Computed values

compound; symmetry; theory; ε′(633 nm); imaginary part of the dielectric function at 633 nm
trigonal CaAgAu2Ga2; P-3m1, #164; r2SCAN; -7.7; 15
cubic LaV2Al20; Fd-3m, #227; r2SCAN; -14; 25
orthorhombic Ba2Pd3; Cmce, #64; r2SCAN; 6.3; 13
hexagonal Hf3Zr3GaBi2; P-62m, #189; r2SCAN; 1.0; 25
orthorhombic Ca2Au9Zn3; C222, #21; r2SCAN; -15; 19
MgRh2Sn2; P4/mbm; r2SCAN; 2.5; 18
tetragonal Ti2VRh; P4/mmm, #123; r2SCAN; -1.4; 23
monoclinic La2AuAl; P21/m, #11; r2SCAN; -5.5; 20
monoclinic Ca2NiZn; P21/m, #11; r2SCAN; -6.1; 15
rhombohedral Sc4Pd3Ge; R-3m, #166; r2SCAN; -2.1; 8.6
tetragonal Sr2TiNbO6; P4/mmm, #123; r²SCAN+U; 1.4; 0.18
TiNiSi-type TiPtGe; -; r2SCAN; 4.9; 23
tetragonal Ta4Nb5Rh; P4/mmm, #123; r2SCAN; -11; 19
Ca2Ir2Si2B; C2/m; r2SCAN; 4.1; 11
trigonal La3PSe2; P-3m1, #164; r²SCAN+rVV10; 2.2; 1.9
cubic BaRh4Sb12; Im-3, #204; r²SCAN+rVV10; 21; 29
cubic Ta3Sb; Pm-3n, #223; r2SCAN; 5.4; 26
SrPt; Cmcm; r2SCAN; 5.1; 12
LaMgSn2; I-42m; r2SCAN; 1.1; 31
tetragonal Sc2PtIn; P4/mmm, #123; r2SCAN; -1.3; 14
Sr2Ag4In3Al; P-4m2; r2SCAN; -15; 10
Sc4Ru3Ge; R-3m; r2SCAN; -0.81; 14
tetragonal La3Cu2S6; I4/mmm, #139; r2SCAN; 7.9; 1.4
tetragonal Sc4AuZn3; P4/mmm, #123; r2SCAN; -0.57; 14
NiRu5Al6; Immm; r2SCAN; 0.59; 9.1
orthorhombic Ti5Nb5P6; Amm2, #38; r2SCAN; -1.3; 26
Sc5AsS5; C2/m; r2SCAN; 4.3; 1.4
YFe5; F-43m; r2SCAN; -6.5; 28
Ni4BP; C2/c; r2SCAN; -2.3; 19
Zr3Rh3Zn2; P63/mcm; r2SCAN; -3.1; 21
tetragonal Ca2ZnIn; P4/mmm, #123; r2SCAN; -6.0; 12
hexagonal LaPdAu; P-62m, #189; r2SCAN; -1.1; 12